r2SCAN+rVV10 predicts that the band of the bend of OH bonded to Si (mixed with the motion of the slab's own bonds; Si-O stretch of OH bonded to Si; the lower in wavenumber of 2 such; 2 modes per cell) at the reacting site before the step O-HfCl3* + MeNH2 → O-HfCl2(NHMe)* + HCl (earlier: HfCl4 binds at O-H and loses Cl as HCl) on α-cristobalite SiO2(101) with 4.9 single silanols per nm² (1.6 nm² cell) (remark: such values missed their lab check in r2SCAN+rVV10; less sure, as it couples to atoms that were held) has a harmonic wavenumber of the band's lowest mode of 858 cm-1, a harmonic wavenumber of the band's highest mode of 875 cm-1, a harmonic wavenumber (as seen by a field normal to the surface) of 874 cm-1 and a harmonic wavenumber (as seen by a field parallel to the surface) of 861 cm-1.